Crystal & Symmetry & Case & Functional & Result \\
\hline
ordered CuInSi$_{0.5}$Ge$_{0.5}$Se$_{4}$ & C2, No. 5 & - & GW (G0W0@HSE06) & theoretical band gap 2.14 eV \\
Sr3Pt & P312 & Au substituting for Pt, 1 in 6 & PBEsol & near-Fermi-level density of states (DOS, window half-width ≈ 0.4 eV) 0.646 states/eV per atom \\
Ga$_{2}$IrTi$_{5}$ & I4/mmm, No. 139 & (100)-oriented surface, 4.5 Å thick film & PBEsol & WF 4.64 eV \\
Co$_{2}$CuPt$_{3}$ & P4/mmm, No. 123 & (101)-oriented surface, 5.2 Å thick film & PBEsol+DMFT & largest persistent d-electron local moment in the paramagnet 1.717 μ_B; largest instantaneous d-electron local moment 1.959 μ_B \\
Mg2Cd3S3Se2 & R3m & (11-20) surface, 8.3 Å film & HSE06 & E$_{vac}$ − E$_{CBM}$ 3.68 eV \\
CaLaIr & Pnma & Sr substituting for Ca, 1 in 8 & PBEsol & substitution energy 0.17 eV \\
In$_{3}$Mg$_{3}$Pt$_{2}$Rh & P$\bar{6}$2m, No. 189 & (10$\bar{1}$0)-oriented surface, 20.0 Å thick film & LDA & WF 4.34 eV \\
MoNbO$_{4}$ & I$\bar{4}$m2, No. 119 & - & r2SCAN+rVV10 & near-Fermi-level density of states (DOS, window half-width ≈ 0.4 eV) 0.261 states/eV per atom \\